## Ti2ZrCN2 (space group I4/mmm), V substituting for Ti, 1 in 10
r2SCAN results
remark: doubtful: it includes the strain energy of another functional's geometry
ΔE_sub: 1.6 eV

## TaBGe2 (space group #156), substitutional P on the Ge site (7-fold site), 1 in 18
r2SCAN results
ΔE_sub: -0.1 eV

## antifluorite Mg2Ge, substitutional In on the Mg site, 1 in 16
PBE+D3(BJ) results
remark: doubtful
ΔE_sub: 0.8 eV

## tetragonal CsO2 (space group I4/mmm), Ba substituting for Cs, 1 in 8
PBEsol results
ΔE_sub: -3.2 eV

## CsCl-type YCu, substitutional Ga on the Cu site, 1 in 16
PET-MAD-S 1.6 (machine-learned potential) results
ΔE_sub: -0.9 eV

## Ta3Pb (space group Pm-3n), Nb substituting for Ta, 1 in 24
r2SCAN results
ΔE_sub: -0.3 eV

## ordered HgS0.5Te0.5 (space group #156), substitutional Cd on the Hg site (next to 1 S and 3 Te), 1 in 18
PET-OMat-S (machine-learned potential) results
ΔE_sub: -0.7 eV

## alpha2-Ti3Al, substitutional Ga on the Al site, 1 in 6
PBEsol results
ΔE_sub: -0.3 eV